r2SCAN gives tetragonal Ti$_2$Ag (I4/mmm, no. 139) a cell volume per atom of 17 Å³/atom.
PBE gives orthorhombic RbMnSn$_4$ (Pnma, no. 62) a cell volume per atom of 33 Å³/atom.